The reaction O-H* + HfCl4 → O-HfCl3* + HCl at a full inhibitor layer of methanethiol (bound by MeSH + OH* → CH3S* + H2O; 3.3 per nm²) on OH-terminated amorphous HfO2 (6.7 OH nm⁻²) (1.19 nm² cell, gas at 10 Pa) was studied in transition-state theory on rev-vdW-DF2//r²SCAN+rVV10 (remark: not checked against measurements; one patch of a glass that a learned potential made; with estimated vibrations), where its log10 of the net rate per site in s⁻¹, ignoring competing reactions (150 °C) equals 4.2, its log10 of the net rate per site in s⁻¹, ignoring competing reactions (250 °C) equals 4.1 and its log10 of the net rate per site in s⁻¹, ignoring competing reactions (350 °C) equals 4.0. Within transition-state theory on HSE06-D3(BJ)//r²SCAN+rVV10, the reaction [C2H3O2]* + Ru(acac)3 → acac* + [C2H3O2]Ru(acac)2 (Ru(acac)3 = tris(acetylacetonato)ruthenium) at a full inhibitor layer of acetic acid (bound by AcOH + OH* → C2H3O2* + H2O; 3.4 per nm²), less one molecule per cell, on OH-terminated amorphous SiO2 (4.1 OH nm⁻²) (1.45 nm² cell, gas at 10 Pa) (remark: not checked against measurements; crowded by its periodic images; one patch of a glass that a learned potential made; the slab has a lower form; with estimated vibrations) is found to have a log10 of the net rate per site in s⁻¹, ignoring competing reactions (150 °C) of -19.5, a log10 of the net rate per site in s⁻¹, ignoring competing reactions (250 °C) of -16.8 and a log10 of the net rate per site in s⁻¹, ignoring competing reactions (350 °C) of -14.9. The reaction Ru(EtCp)2 → C14H17Ru* + H* (by C-H scission; Ru(EtCp)2 = bis(ethylcyclopentadienyl)ruthenium) at a full inhibitor layer of aniline (bound by aniline → C6H6N* + ½ H2; 2.7 per nm²) on W (110), bare (1.48 nm² cell, gas at 10 Pa) was studied in transition-state theory on rev-vdW-DF2//r²SCAN+rVV10 (remark: not checked against measurements; assumes that the H is carried off; the inhibitors move aside, over an unknown barrier; with estimated vibrations), where its log10 of the net rate per site in s⁻¹, ignoring competing reactions (150 °C) equals -7.3, its log10 of the net rate per site in s⁻¹, ignoring competing reactions (250 °C) equals -6.2 and its log10 of the net rate per site in s⁻¹, ignoring competing reactions (350 °C) equals -5.5. Within transition-state theory on r²SCAN+rVV10, the reaction [C4H9S]* + SiH(NMe2)3 → NMe2* + [C4H9S]SiH(NMe2)2 (SiH(NMe2)3 = tris(dimethylamino)silane) at a full inhibitor layer of butanethiol (bound by BuSH → C4H9S* + ½ H2; 5.7 per nm²), less one molecule per cell, on bare Ru(0001) (1.57 nm² cell, gas at 10 Pa) (remark: not checked against measurements; from a constrained structure, not a true saddle; the final products' energy is unknown; with estimated vibrations) is found to have a log10 of the net rate per site in s⁻¹, ignoring competing reactions (150 °C) of -50.8, a log10 of the net rate per site in s⁻¹, ignoring competing reactions (250 °C) of -41.8 and a log10 of the net rate per site in s⁻¹, ignoring competing reactions (350 °C) of -35.7. Within transition-state theory on optB88-vdW//r²SCAN+rVV10, the reaction [C4H9S]* + Co(CO)3(NO) → [C4H9S]Co(CO)2(NO)* + CO at a full inhibitor layer of butanethiol (bound by BuSH → C4H9S* + ½ H2; 6.1 per nm²) on Cu (111), bare (1.48 nm² cell, gas at 10 Pa) (remark: not checked against measurements; from a constrained structure, not a true saddle; the final products' energy is unknown; with estimated vibrations) is found to have a log10 of the net rate per site in s⁻¹, ignoring competing reactions (150 °C) of -41.8, a log10 of the net rate per site in s⁻¹, ignoring competing reactions (250 °C) of -33.8 and a log10 of the net rate per site in s⁻¹, ignoring competing reactions (350 °C) of -28.4. The reaction Mo(cht)(CO)3 → Mo(cht)(CO)2* + CO* (Mo(cht)(CO)3 = tricarbonyl(cycloheptatriene)molybdenum) at a full inhibitor layer of trimethoxy(propyl)silane (bound by Si(nPr)(OMe)3 → SiC5H13O2* + CH3O*; 1.7 per nm²) on bare TiN(100) (1.78 nm² cell, gas at 10 Pa) was studied in transition-state theory on optB88-vdW//r²SCAN+rVV10 (remark: not checked against measurements; the product can fall back, so it assumes a further step that takes 1 s; the top may be a constrained point on the way into the layer; with estimated vibrations), where its log10 of the net rate per site in s⁻¹, ignoring competing reactions (150 °C) equals -14.8, its log10 of the net rate per site in s⁻¹, ignoring competing reactions (250 °C) equals -14.9 and its log10 of the net rate per site in s⁻¹, ignoring competing reactions (350 °C) equals -15.0.